Calculated properties

formula; symmetry; theory; remark; result
MnIr₄Al₃; Pmmm; r²SCAN; metallic, and in good metals electrons carry most of the heat; "K/μ 1.90; longitudinal acoustic velocity 5.44 km/s; transverse acoustic velocity 3.03 km/s; Debye-averaged speed of sound 3.37 km/s; θ_Debye 421 K; minimal lattice thermal conductivity (k_min) 1.1 W/(m K)"
Zr2N2S; P-3m1; r²SCAN shifted to the HSE06 gap; -; "refractive index for 589 nm light polarised normal to the c axis 3.00; refractive index along the c axis at 589 nm 2.96"
LaLuNi₂Al₄; Amm2; r²SCAN; -; "shortest Ni–Al bond length 2.43 Å; shortest Lu–Ni bond length 2.84 Å; shortest La–Ni bond length 2.89 Å"
In₂NpCl₈; C2/m; r²SCAN+rVV10; -; "DOS effective mass md* of the conduction band 12 mₑ; conduction band effective density of states Nc at room temperature 1.1e+21 per cm³; energy separation to the next conduction band of the same spin 0.02 eV; exchange splitting between the conduction band minima of the two spin channels 0.62 eV; hole mass 2.4 mₑ; valence-band density-of-states effective mass 2.3 mₑ"
Ce₂Ni₃Os; R3̄m; r²SCAN; -; resistivity–mean free path product along the worst axis 12.8 ×10⁻¹⁶ Ω m²
Co₂RhS₄; Imma; r²SCAN; -; "DOS effective mass md* of the conduction band 1.9 mₑ; conduction band effective density of states Nc at room temperature 6.3e+19 per cm³; energy separation to the next conduction band of the same spin 0.00 eV; hole mass 1.1 mₑ; valence-band density-of-states effective mass 2.1 mₑ; effective DOS Nv (T = 300 K) 7.7e+19 per cm³"
Cu₂AsBr₅; P1; r²SCAN+rVV10 shifted to the HSE06 gap; -; "RI at 589 nm (vibration direction 54° from a) 2.64; index of refraction at 48° to the b-axis for a wavelength of 589 nm 2.85; 589 nm refractive index for polarization 37° off the c-axis 4.53"
Y₂Cu₃AuAl₄; P4̄m2; r²SCAN; -; "G-modulus 46.6 GPa; Young's modulus of elasticity 121 GPa; transverse contraction ratio 0.30; crystallographic density Dx 6.34 g cm⁻³; bulk modulus of elasticity 103 GPa; AU 0.25"